First-principles data

Within r2SCAN+rVV10, the Mo/o-ZrO2/Mo stack in short circuit ((001)-oriented Pca2_1 film, (110)-oriented metal) (8 cation planes thick, bcc Mo strained to fit the film, abrupt single-domain model, polarization counted from cubic fluorite, with 1/2 H added for each outermost cation at its top interface, polarized toward the top interface) (remark: the same calculation in HSE06 missed its lab check) is found to have a Schottky barrier for electrons ΦBn (P away from the contact) of 1.42 eV, a conduction-band offset from the electrode Fermi level (P toward the interface) of 1.32 eV, a hole barrier Φh at the interface with negative bound polarization charge of 3.00 eV and a hole Schottky barrier height with polarization pointing toward the interface of 3.10 eV. a tetragonal-phase (P4mm) PbTiO3 (001) capacitor with a SrO-ended SrRuO3(001) lower electrode and an Ir(001) upper electrode, shorted (thickness 17 cation planes, TiO2 ending, SrRuO3 (cubic perovskite) and Ir (fcc) strained to fit the film, abrupt monodomain, downward polarization reached by spontaneous reversal of an initially upward one) was studied in PBEsol on r2SCAN+rVV10 geometries (remark: the same calculation in HSE06 missed its lab check; carriers spilled into the film in r2SCAN+rVV10, so barriers and fields reflect a pinned band edge, not the interface), where its Schottky barrier for electrons ΦBn (P away from the contact) equals 0.36 eV, its conduction-band offset from the electrode Fermi level (P toward the interface) equals -0.27 eV, its hole barrier Φh at the interface with negative bound polarization charge equals 1.29 eV and its hole Schottky barrier height with polarization pointing toward the interface equals 1.92 eV. the Mo/o-HfO2/Mo stack in short circuit ((001)-oriented Pca2_1 film, (110)-oriented metal) (8 cation planes thick, bcc Mo strained to fit the film, abrupt single-domain model, polarization counted from cubic fluorite, with 1 O removed for each outermost cation at its top interface, polarized toward the top interface) was studied in PBEsol with a finer k-mesh on r2SCAN+rVV10 geometries (remark: the same calculation in HSE06 missed its lab check), where its Schottky barrier for electrons ΦBn (P away from the contact) equals 1.48 eV, its conduction-band offset from the electrode Fermi level (P toward the interface) equals 0.51 eV, its hole barrier Φh at the interface with negative bound polarization charge equals 2.85 eV and its hole Schottky barrier height with polarization pointing toward the interface equals 3.82 eV. Within PBEsol on r2SCAN+rVV10 geometries, a tetragonal P4mm BaTiO3(001) ferroelectric capacitor with Pt(001) electrodes under short-circuit boundary conditions (17 cation planes thick, ending in TiO2, fcc Pt strained to fit the film, abrupt single-domain model, with Sn in place of all the outermost cations at its top interface, polarized toward the top interface, reached by spontaneous reversal from the opposite polarity) (remark: the same calculation in HSE06 missed its lab check) is found to have a Schottky barrier for electrons ΦBn (P away from the contact) of 0.34 eV, a conduction-band offset from the electrode Fermi level (P toward the interface) of 1.30 eV, a hole barrier Φh at the interface with negative bound polarization charge of 1.50 eV and a hole Schottky barrier height with polarization pointing toward the interface of 0.54 eV. Within RPBE on r2SCAN+rVV10 geometries, (0001)-oriented wurtzite Al0.75Y0.25N between short-circuited carbon-terminated TaC(111) electrodes (thickness = 8 cation planes, lower-concentration cation in ordered zigzag chains, misfit strain applied to the rock-salt TaC electrodes, abrupt interfaces and a single domain assumed) (remark: the same calculation in HSE06 missed its lab check; the electrode is strained by up to 6.2%) is found to have a Schottky barrier for electrons ΦBn (P away from the contact) of 0.95 eV, a conduction-band offset from the electrode Fermi level (P toward the interface) of 1.80 eV, a hole barrier Φh at the interface with negative bound polarization charge of 1.90 eV and a hole Schottky barrier height with polarization pointing toward the interface of 1.05 eV. Within r2SCAN+rVV10, a short-circuited IrO2(100)/Hf0.5Zr0.5O2(001)/IrO2(100) capacitor with a polar Pca2_1 film and O-terminated electrodes (8 cation planes thick, ordered alloy, rutile IrO2 strained to fit the film, abrupt single-domain model, polarization counted from cubic fluorite, with 1 O added for each outermost cation at its top interface, polarized away from the top interface) (remark: the same calculation in HSE06 missed its lab check; the film became distorted at an interface) is found to have a Schottky barrier for electrons ΦBn (P away from the contact) of 3.88 eV, a conduction-band offset from the electrode Fermi level (P toward the interface) of 1.84 eV, a hole barrier Φh at the interface with negative bound polarization charge of 0.75 eV and a hole Schottky barrier height with polarization pointing toward the interface of 2.79 eV. a shorted capacitor of tetragonal (P4mm) PbTiO3 (001) between RuO2-ended SrRuO3(001) electrodes (17 cation planes thick, ending in PbO, cubic perovskite SrRuO3 strained to fit the film, abrupt single-domain model, with La in place of all the outermost cations at its top interface, polarized away from the top interface, reached by spontaneous reversal from the opposite polarity) was studied in RPBE on r2SCAN+rVV10 geometries (remark: the same calculation in HSE06 missed its lab check; sensitive to spin; carriers spilled into the film in r2SCAN+rVV10, so barriers and fields reflect a pinned band edge, not the interface), where its Schottky barrier for electrons ΦBn (P away from the contact) equals 0.58 eV, its conduction-band offset from the electrode Fermi level (P toward the interface) equals -0.13 eV, its hole barrier Φh at the interface with negative bound polarization charge equals 1.17 eV and its hole Schottky barrier height with polarization pointing toward the interface equals 1.88 eV. the W/o-Hf0.5Zr0.5O2/W stack in short circuit ((001)-oriented Pca2_1 film, (110)-oriented metal) (8 cation monolayers, chemically ordered alloy, epitaxially strained bcc W, ideal abrupt monodomain, nonpolar reference cubic fluorite, Pt substituted for the electrode metal in the plane next to the film at the top interface, P pointing into the top interface) was studied in PBEsol on r2SCAN+rVV10 geometries (remark: the same calculation in HSE06 missed its lab check; an electrode reconstructed), where its Schottky barrier for electrons ΦBn (P away from the contact) equals 1.48 eV, its conduction-band offset from the electrode Fermi level (P toward the interface) equals 2.79 eV, its hole barrier Φh at the interface with negative bound polarization charge equals 2.61 eV and its hole Schottky barrier height with polarization pointing toward the interface equals 1.30 eV. (0001)-oriented wurtzite Al0.67Sc0.33N between short-circuited titanium-terminated TiN(111) electrodes (N = 8 cation planes, zigzag-chain ordered alloy, rock-salt TiN electrodes strained to the film, abrupt, single domain, W monolayer in place of the first-plane electrode metal at the top interface, polarization pointing toward the bottom interface) was studied in PBEsol with a finer k-mesh on r2SCAN+rVV10 geometries (remark: the same calculation in HSE06 missed its lab check; the electrode is strained by up to 5.6%; an electrode reconstructed), where its Schottky barrier for electrons ΦBn (P away from the contact) equals 0.55 eV, its conduction-band offset from the electrode Fermi level (P toward the interface) equals 1.43 eV, its hole barrier Φh at the interface with negative bound polarization charge equals 2.35 eV and its hole Schottky barrier height with polarization pointing toward the interface equals 1.47 eV. a shorted capacitor of tetragonal (P42/nmc) Hf0.5Zr0.5O2 (100) between Pt(110) electrodes (8 cation planes thick, ordered alloy, clamped to the polar phase's lattice, pseudocubic indices, fourfold axis in the plane along the polar phase's long axis, fcc Pt strained to fit the film, abrupt single-domain model) was studied in r2SCAN+rVV10 (remark: the same calculation in HSE06 missed its lab check; the electrode is strained by up to 5.7%; an electrode reconstructed), where its n-type Schottky barrier height ΦBn (mean of the two interfaces) equals 2.20 eV and its average p-type Schottky barrier height of the two interfaces equals 2.56 eV. a shorted capacitor of polar (Pca21) Hf0.5Zr0.5O2 (001) between Mo(110) electrodes (8 cation planes thick, ordered alloy, bcc Mo strained to fit the film, abrupt single-domain model, polarization counted from cubic fluorite, with Zn in place of all the outermost cations and 1 O removed for each outermost cation at its top interface, polarized toward the top interface) was studied in LDA on r2SCAN+rVV10 geometries (remark: the same calculation in HSE06 missed its lab check; the film became distorted at an interface), where its Schottky barrier for electrons ΦBn (P away from the contact) equals 1.34 eV, its conduction-band offset from the electrode Fermi level (P toward the interface) equals 1.40 eV, its hole barrier Φh at the interface with negative bound polarization charge equals 2.61 eV and its hole Schottky barrier height with polarization pointing toward the interface equals 2.55 eV. Within LDA on r2SCAN+rVV10 geometries, a shorted capacitor of polar (Pca21) ZrO2 (001) between Ti(0001) electrodes (8 cation planes thick, hcp Ti strained to fit the film, abrupt single-domain model, polarization counted from cubic fluorite) (remark: the same calculation in HSE06 missed its lab check; the film became distorted at an interface) is found to have a Schottky barrier for electrons ΦBn (P away from the contact) of 0.64 eV and a conduction-band offset from the electrode Fermi level (P toward the interface) of 0.34 eV. a TiN(111)(N-terminated)/Hf0.5Zr0.5O2(001)/TiN(111)(N-terminated) supercell in short circuit, with Hf0.5Zr0.5O2 in the monoclinic P21/c phase (8 cation planes thick, ordered alloy, clamped to the polar phase's lattice, twofold axis a along the polar phase's long axis, rock-salt TiN strained to fit the film, abrupt single-domain model) was studied in LDA on r2SCAN+rVV10 geometries (remark: the same calculation in HSE06 missed its lab check; an electrode reconstructed), where its n-type Schottky barrier height ΦBn (mean of the two interfaces) equals 1.59 eV and its average p-type Schottky barrier height of the two interfaces equals 2.12 eV. Within PBEsol on r2SCAN+rVV10 geometries, a shorted capacitor of polar (Pca21) Hf0.5Zr0.5O2 (001) on Ti-ended TiN(111) and under Pd(111) (8 cation planes thick, ordered alloy, rock-salt TiN and fcc Pd strained to fit the film, abrupt single-domain model, polarization counted from cubic fluorite, polarized toward the top interface) (remark: the same calculation in HSE06 missed its lab check; the top electrode is strained by up to 5.4%) is found to have a Schottky barrier for electrons ΦBn (P away from the contact) of 1.00 eV, a conduction-band offset from the electrode Fermi level (P toward the interface) of 3.07 eV, a hole barrier Φh at the interface with negative bound polarization charge of 3.12 eV and a hole Schottky barrier height with polarization pointing toward the interface of 1.05 eV. Within HSE06 band edges on the r2SCAN+rVV10 line-up, a slab of Pca2_1 Hf0.5Zr0.5O2(111) in contact on both sides with the (111) surface of short-circuited iridium electrodes (6 cation planes thick, ordered alloy, fcc Ir strained to fit the film, abrupt single-domain model, polarization counted from cubic fluorite, with 1/2 O added for each outermost cation at its top interface, polarized away from the top interface) (remark: this method missed its lab check) is found to have a Schottky barrier for electrons ΦBn (P away from the contact) of 3.34 eV, a conduction-band offset from the electrode Fermi level (P toward the interface) of 2.73 eV, a hole barrier Φh at the interface with negative bound polarization charge of 2.38 eV and a hole Schottky barrier height with polarization pointing toward the interface of 2.99 eV.